DFT results

| Compound | Symmetry | Functional | Result |
|---|---|---|---|
| Sn4BiSb | Pmmm | r2SCAN+rVV10 | Sn 5s partial density of states at the Fermi level per eV per Sn atom 0.083; Sn 5p partial density of states at the Fermi level per eV per Sn atom 0.41; Bi 6s partial density of states at the Fermi level per eV per Bi atom 0.048; Bi 6p partial density of states at the Fermi level per eV per Bi atom 0.46; Sb 5s partial density of states at the Fermi level per eV per Sb atom 0.060; Sb 5p partial density of states at the Fermi level per eV per Sb atom 0.41 |
| tetragonal SrFeNiP2 | I-4m2 | r2SCAN | Sr 4d partial density of states at the Fermi level per eV per Sr atom 0.21; Fe 3d partial density of states at the Fermi level per eV per Fe atom 0.49; Ni 3d partial density of states at the Fermi level per eV per Ni atom 0.46; P 3p partial density of states at the Fermi level per eV per P atom 0.29 |